Calculated properties

formula, space group, theory, enthalpy of mixing ΔH_mix from the Pnnm end members Pd2B and Pt2B [meV per atom]
PdPt3B2, Pm, RPA@r2SCAN, -14.70